When the elementary step MoH₂* + * → MoH* + H* on Mo(111) is calculated with harmonic transition-state theory on RPBE//rev-vdW-DF2, the decadic logarithm of the forward rate coefficient in s⁻¹ at 200 °C is 10.2, the decadic logarithm of the forward rate coefficient in s⁻¹ at 300 °C is 10.8, the decadic logarithm of the forward rate coefficient in s⁻¹ at 400 °C is 11.2 and the log10 of the reverse rate constant in s⁻¹ at 300 °C, per site at unit coverages is 11.4.

We ran DFT-PBEsol on a single Ru adatom at a square-microfaceted A step of Ru(0001) whose edge has Al in every third site (remark: the added element's arrangement is assumed) and found that its first-neighbour Ru distance at the step foot is 2.45 Å, its Bader net atomic charge at the bottom of the step is -0.04 e and its Hirshfeld spin moment, absolute value, at the step's foot is 0.00 μ_B.

We ran hybrid DFT (HSE06) on a Si dangling bond (backed by three O) near the interface of nitrided SiO2 on Si(110) (6.1 Å into the amorphous SiO2 from interface 1) (remark: one site in one model; one charge is only metastable; a lower electronic state wasn't relaxed; a little of the charge lies in the stack's own bands; has a partly filled orbital; this method missed its lab check) and found that its ε_vert(-1→0) − E_V(Si) is 1.02 eV, its energy gained by relaxing the defect in charge state 0 from the geometry of charge state -1 is 1.04 eV and its offset ΔQ of the potential energy minima in the configuration coordinate diagram, 0/-1 is 1.7 amu^½ Å.

When the reaction SiH3Cl* → SiH2Cl* + H* on W(110) is calculated with r²SCAN+rVV10//rev-vdW-DF2 (remark: not checked against measurements), the reaction energy for separately adsorbed reactants and products is -0.43 eV.